{"compound": "amorphous SiO2 with 4.1 OH per nm²", "system": "band of the bend of CH bonded to two C and Hf (mixed with the C-C stretch of CH bonded to two C and Hf; the 3rd highest in wavenumber of 6 such; 2 modes per cell) at the reacting site after the step O-H* + (O)2Hf(C5H5)(NMe2)* → (O)3Hf(C5H5)* + HNMe2 (earlier: HfCp(NMe2)3 binds at O-H and loses NMe2 as HNMe2, then the grafted group loses NMe2 as HNMe2 to another O-H), 1.5 nm² cell", "method": "GGA-PBEsol", "remark": "not checked against measurements; one small patch, and a learned potential made the glass; the product may have lower forms; rough, from few k-points", "IR band intensity per simulation cell (sum over both field directions parallel to the surface) [km/mol]": 3.7}
{"compound": "a single P adatom on Fe(100)", "method": "r²SCAN+rVV10", "remark": "not checked against measurements", "adsorption energy relative to the free atom (negative = bound) [eV]": -5.927}
{"compound": "rutile O2Ti", "space_group": "P42/mnm", "system": "oxygen vacancy, charge 0, spin 1, about C1 symmetry, nucleus: Ti with 6 O at 1.98 to 2.05 Å, 7.52 Å from the atom with the most spin", "method": "PBEsol on HSE06 geometries", "net unpaired spin inside the atomic Voronoi polyhedron [electrons]": 0.399}
{"compound": "beta-Ga2O3", "space_group": "C2/m", "system": "complex formed by iron at the gallium position and lithium at an interstitial site, ground-state configuration in each charge state", "method": "r²SCAN", "remark": "the pair may not be bound; not checked against measurements", "charge-state transition level (2+/1+) referenced to the VBM [eV]": 0.17, "pressure coefficient of ε(+2/+1) − EV [meV/GPa]": 15, "d[EC − ε(+2/+1)]/dP [meV/GPa]": 30}
{"compound": "amorphous In-Ga-Zn oxide (In:Ga:Zn = 2:3:1)", "system": "O atom (bonded to 3 In and 1 Zn at 1.94 to 2.29 Å), defect-free, quenched sample 3", "method": "HSE06 on r²SCAN geometries", "remark": "such values missed their lab check; a learned potential made the glass", "¹⁷O quadrupole coupling constant (C_Q) [MHz]": 4.12}
{"compound": "zinc-blende AsGa", "space_group": "F-43m", "system": "complex formed by a gallium antisite on the arsenic site and sulfur at the arsenic position, ground-state configuration in each charge state", "method": "DD-r²SCAN", "relaxation volume of the defect with charge 0 [Å³]": 1.5, "(dE_f/dε_∥)_min over orientations, (001) biaxial strain, tension positive, q = 0 [meV/%]": -21, "maximum dE_f/dε over defect orientations for biaxial tensile strain in the (001) plane, charge state 0 [meV/%]": 2, "lowest slope of formation energy vs. tensile strain among defect orientations, uniaxial stress along [110], charge 0 [meV/%]": -29, "dE_f/dε for uniaxial stress ∥ [110] (ε > 0 in tension, q = 0, max. over orientations) [meV/%]": 20}
{"compound": "near-interface Si dangling-bond defect backed by one Si and two O in SiO2 on Si(110)", "system": "1.4 Å into the amorphous SiO2 from interface 1, total charge 0, reaction: among the atoms of Si• + H2S, a step that breaks S-H and forms Si-H", "method": "HISS + transition-state theory with a kT/h prefactor", "remark": "one path at one site in one model; a more direct path may be much lower; the products have a lower arrangement; not checked against measurements", "common logarithm of the zero-point-corrected back-reaction rate in s⁻¹ at 125 °C": 7.8, "common logarithm of the zero-point-corrected back-reaction rate in s⁻¹ at 400 °C": 10.1}
{"compound": "a-In–Ga–Zn–O with cation ratio In:Ga:Zn = 1:2:1", "system": "H atom (neighbours Ga at 1.55 Å (which has 3 O); nearest O at 2.73 and 2.77 Å) at an O vacancy holding one H (charge +1; as H on metal; the missing O was bonded to 1 In and 2 Ga; nearest metals Ga at 1.6 Å, Ga at 2.8 Å, In at 2.8 Å, In at 2.9 Å and Zn at 3.2 Å)", "method": "HSE06 on r²SCAN geometries", "remark": "such values missed their lab check, which had only other elements; a learned potential made the glass", "nuclear quadrupole coupling constant C_Q of ²H [MHz]": 0.078, "η (EFG)": 0.09}
{"compound": "HfZrO4", "space_group": "Pc", "system": "C on O's site next to C on O's site, polar orthorhombic phase, Hf and Zr in alternate (001) planes, charge +1, spin 1/2, on the O site with 2 Hf and 2 Zr at a mean 2.19 Å and the O site with 2 Hf and 2 Zr at a mean 2.19 Å, about C1 symmetry, nucleus: Hf with 7 O at 2.05 to 2.26 Å, 4.72 Å from the atom with the most spin", "method": "HSE", "remark": "hardly checked against measurements for such a metal; this charge is never the stable one; the isotropic part lacks core polarization", "principal component of A(¹⁷⁷Hf) with the smallest absolute value [MHz]": 9.47, "¹⁷⁷Hf HFC principal value Aii (second largest in magnitude) [MHz]": 9.61, "¹⁷⁷Hf A-tensor eigenvalue of largest magnitude [MHz]": 11.6}
{"compound": "Rh(C2H4)(acac)/Rh(100) adsorption system", "system": "acac: acetylacetonate", "method": "RPBE//rev-vdW-DF2", "remark": "the same calculation in rev-vdW-DF2 missed its lab check", "formation energy (reference phases: Rh(s), CH4(g), H2O(g), H2(g)) [eV]": 8.36}
{"compound": "amorphous gallium zinc oxide with an atomic Ga:Zn ratio of 1:1", "system": "Ga atom (bonded to 5 O; 3.60 Å from the defect) at an O vacancy holding one H (charge -1; as H on metal; the missing O was bonded to 2 Ga and 2 Zn; nearest metals Ga at 1.7 Å, Zn at 2.1 Å, Ga at 2.3 Å, Zn at 2.4 Å and Zn at 2.8 Å)", "method": "LAK on r²SCAN geometries", "remark": "such values missed their lab check; a learned potential made the glass; it may ionize in a larger cell; metals trap two of the electrons", "⁷¹Ga NMR quadrupolar coupling parameter C_Q [MHz]": -15.6}
{"compound": "wurtzite-phase Al0.67Sc0.33N (0001) layer between two grounded Ti-terminated TiN (111) contacts", "system": "8 cation planes thick, ordered alloy with zigzag chains of the rarer cation, rock-salt TiN strained to fit the film, abrupt single-domain model, with Ru in place of the metal of the electrode's first plane at its top interface", "method": "RPBE on r²SCAN+rVV10 geometries", "remark": "not checked against measurements; the electrode is strained by up to 5.6%; an electrode reconstructed; such voltages were far off in lab checks, mostly with the wrong sign", "built-in potential difference at zero D field (electron SBH, top minus bottom) [V]": 0.51}
{"compound": "alpha-GaN", "system": "complex formed by manganese at the gallium position and a gallium vacancy, charge -3, spin 2, about Cs symmetry, nucleus: Ga with 4 N at 1.92 to 1.96 Å, 3.19 Å from the atom with the most spin, mean of 2 alike", "method": "HSE", "remark": "may be spin-contaminated; the isotropic part lacks core polarization", "⁶⁹Ga isotropic hyperfine coupling [MHz]": 8.97, "dipolar hyperfine coupling T(⁶⁹Ga) (A∥ = A_iso + 2T) [MHz]": 0.66}
{"compound": "amorphous In2O3 (a-In2O3)", "system": "O atom (bonded to 4 In at 2.20 to 2.38 Å), quenched structure 6, no defects", "method": "r²SCAN", "remark": "such values missed their lab check; a learned potential made the glass", "¹⁷O quadrupole coupling constant (C_Q) [MHz]": -1.93, "η (EFG)": 0.48}
{"compound": "hydrogen-terminated germanium (110) with one Ge-H bond per top-layer atom", "system": "etch step (*Ge)(*GeH)2Ge(CH3) + HF(g) → (*Ge)(*GeH)GeF(CH3) + *GeH2 (HF breaking the Ge-Ge chain bond), 1.36 nm² surface cell", "method": "transition-state theory on rev-vdW-DF2//r²SCAN+rVV10", "remark": "r2SCAN+rVV10 missed its lab check on barriers", "log base 10 of the number of barrier crossings per second per open site from the gas at 25 °C and 1 Torr": -25.7, "log base 10 of the number of barrier crossings per second per open site from the gas at 250 °C and 1 Torr": -13.3, "log base 10 of the number of barrier crossings per second per open site from the gas at 600 °C and 1 Torr": -6.6, "log₁₀ of the surface reaction rate constant k (s⁻¹) from the adsorbed state at 25 °C": -19.4, "log₁₀ of the surface reaction rate constant k (s⁻¹) from the adsorbed state at 250 °C": -5.9}
{"compound": "RhCl3 adsorbed on Al/Rh-terminated RhAl(110) precovered with 5.9 Cl per nm²", "system": "1.01 nm² cell", "method": "rev-vdW-DF2", "remark": "this method missed its lab check on clean surfaces; an adsorbed state may be short-lived", "chemisorption or physisorption energy (negative if bound) [eV]": -3.19}
{"compound": "surface-bound CH2CHCH2 on the (100) facet of iridium", "system": "surface cell area 1.19 nm²", "method": "rev-vdW-DF2", "remark": "a forced packing, past saturation", "average formation energy per adsorbate at a coverage of 6.7 nm⁻², relative to gas-phase CH4 and H2 [eV]": 2.65}
{"compound": "zinc-blende GaSb", "system": "copper at the gallium position, ground-state configuration in each charge state", "method": "DD-r²SCAN", "remark": "not checked against measurements", "lowest of the three principal elastic dipole components, charge -1, Fermi level pinned to the VBM (positive = lattice dilation) [eV]": -7.4, "intermediate principal value of the elastic dipole tensor (positive = expansive) for charge state -1, Fermi level at the VBM [eV]": -0.8, "maximum principal elastic dipole, charge -1, EF − E_VBM = 0 (positive for expansion) [eV]": -0.8}
{"compound": "octafluorocyclobutane adsorbed on hydroxylated bixbyite Y2O3(111), with 3.1 bridging OH per nm²", "system": "coverage 0.52 per nm², intact", "method": "ωB97M-V//r²SCAN+rVV10", "remark": "not checked against measurements", "E_slab+ads − E_slab − E_ads,free [eV]": -0.58}
{"compound": "O4SiZr", "space_group": "I41/amd", "system": "complex formed by fluorine at the oxygen position and an oxygen vacancy, charge 0, spin 1/2, about Cs symmetry, nucleus: Zr with 6 O at 2.11 to 2.27 Å and 1 F at 2.28 Å, 3.07 Å from the atom with the most spin", "method": "r²SCAN on HSE06 geometries", "remark": "hardly checked against measurements for such a metal; this charge is never the stable one; the orbital term is left out, and may be large; the isotropic part lacks core polarization; in a test radical the isotropic part was over 25% off the all-electron value", "⁹¹Zr anisotropic hyperfine coupling constant b (A∥ = a + 2b) [MHz]": -11.0}
{"compound": "otherwise bare AlN(10-10) surface", "system": "reaction AlCl3(g) + NH2* → NH(AlCl2)* + HCl(g) (exchange with a surface group; the two bonds swap partners) at a surface Al atom, H on an adjacent N atom, 1.23 nm² surface cell", "method": "r²SCAN+rVV10", "d_Al–N (newly formed bond, final state) [Å]": 1.90}
{"compound": "hydroxylated α-Al2O3(0001), with 15.3 bridging OH per nm²", "system": "reaction O-H* + (O)2Zr(NMe2)2* → (O)3Zr(NMe2)* + HNMe2 (later ligand exchange; following O-H* + Zr(NMe2)4 → O-Zr(NMe2)3* + HNMe2 and then O-H* + O-Zr(NMe2)3* → (O)2Zr(NMe2)2* + HNMe2; the grafted Zr is bonded to two O and one OH of the surface), 1.37 nm² cell", "method": "HSE06-D3(BJ)//r²SCAN+rVV10", "remark": "r2SCAN+rVV10 missed its lab check on barriers", "reaction barrier [eV]": 0.08, "Ea,rev (from adsorbed products) [eV]": 0.99, "overall energy barrier including desorption (largest rise from any state to a subsequent one) [eV]": 0.97}
{"compound": "amorphous InGaZnO4 slab bearing 6.9 OH per square nanometer of surface", "system": "band of the Ga-O stretch of O bonded to Ga and Hf (mixed with the Hf-O stretch of O bonded to Ga and Hf; one mode per cell) at the reacting site after the step O-H* + HfCl4 → O-HfCl3* + HCl, cell area 1.2 nm²", "method": "rev-vdW-DF2", "remark": "such values missed their lab check in r2SCAN+rVV10; one small patch, and a learned potential made the glass; the product may have lower forms", "band position (harmonic approximation) [cm-1]": 459}
{"compound": "a-In–Ga–Zn–O with cation ratio In:Ga:Zn = 3:2:1", "system": "In atom (bonded to 6 O at 2.14 to 2.28 Å), quenched structure 6, no defects", "method": "r²SCAN", "remark": "such values missed their lab check, which had only other elements; a learned potential made the glass", "¹¹⁵In quadrupolar coupling constant C_Q [MHz]": 160, "η (EFG)": 0.69}
{"compound": "gaseous MoO2H2", "system": "name: dihydridodioxomolybdenum", "method": "binary-encounter-Bethe (BEB) theory on Hartree-Fock orbitals with an ωB97M-V threshold", "remark": "not checked against measurements", "total cross section for ionization by electron impact at 12 eV [Å²]": 0.00233}
{"compound": "Nb-Al compound NbAl3", "space_group": "I4/mmm", "system": "vacancy-mediated migration of iron, Al-substitutional, in a pair with V_Al, rich limits at Δμi = 0 or zero vacancy formation energy, whichever is reached first, without other compounds", "method": "r²SCAN", "remark": "this method missed its lab check; diffusion in real samples may be far faster", "activation energy of diffusion with equilibrium vacancies, Nb-rich [eV]": 3.10, "activation energy of diffusion with equilibrium vacancies, Al-rich [eV]": 3.74}
{"compound": "P substituted at the Ta position in non-crystalline Ta40W35Si25", "system": "averaged over the different sites", "method": "RPBE on r²SCAN geometries", "remark": "not checked against measurements; a learned potential made the glass; some hops differ from the host atom's; only 1 site gave a value; sites were chosen for an easy hop of the host's atom", "defect-pair binding energy with a neighbouring V_Ta (positive: attractive, negative: repulsive) [eV]": 0.28, "vacancy-mechanism activation energy referenced to Ta self-diffusion, ΔEm − Eb with Eb positive for attraction [eV]": -0.42}
{"compound": "CdF2(111)", "system": "reaction Cd(TMEDA)* + 2 F* → Cd vacancy + CdF2(TMEDA)(g) (TMEDA = tetramethylethylenediamine) at a top Cd atom (originally bonded to 7 F), 1.50 nm² cell", "method": "ωB97M-V//r²SCAN+rVV10", "remark": "not checked against measurements", "desorption energy of the volatile etch product [eV]": 4.60}
{"compound": "reaction H2* → 2 H* on Si-terminated MnP-type RhSi(011) (axes b < a < c) precovered with 8.8 Cl per nm²", "system": "surface cell area 1.58 nm²", "method": "rev-vdW-DF2", "breaking H–H bond length in the transition state [Å]": 1.20, "transition-state imaginary-mode wavenumber with immobile slab atoms, sign dropped [cm-1]": 427, "net atomic Bader charges summed over the adsorbate in the transition state [e]": 0.03, "ΔE_ZPE‡ for the forward reaction [eV]": -0.09}
{"compound": "wurtzite OZn", "system": "nickel at the zinc position, charge 0, spin 1, about Cs symmetry, nucleus: Ni with 4 O at 1.96 to 1.99 Å, part of the defect and with the most spin", "method": "r²SCAN on HSE06 geometries", "remark": "transition-metal guests' couplings missed their lab check; much of the isotropic part may be the PAW potential's error; the orbital term is left out, and may be large", "⁶¹Ni isotropic hyperfine coupling constant a_iso [MHz]": 50.7}
{"compound": "the aqueous conversion of [Cu(C3H4N2)3(H2O)2]²⁺ (square pyramidal, doublet, ligand bound by 3 ring N, protonated at ring N ×3) to [Cu(C3H4N2)3(H2O)]²⁺ (square planar, doublet, ligand bound by 3 ring N, protonated at ring N ×3)", "system": "balanced by liquid water; ligand, in any protonation state: imidazole", "method": "ωB97M-V/SMD//B3LYP-D4 with no outer waters", "remark": "not checked against measurements", "standard free energy change ΔG° at 25 °C [kJ mol⁻¹]": 12.2}
{"compound": "C", "space_group": "Fd-3m", "system": "O on C's site next to Sn on C's site, charge 0, Cs symmetry, atom: the defect's O, with 2 C and 1 Sn as neighbours", "method": "r²SCAN", "largest eigenvalue of the on-site force-constant matrix (all other atoms held fixed) [eV/Å²]": 49.1, "middle eigenvalue of the on-site force-constant matrix with all other atoms held fixed [eV/Å²]": 47.4, "on-site IFC (softest axis, other atoms fixed) [eV/Å²]": 14.5}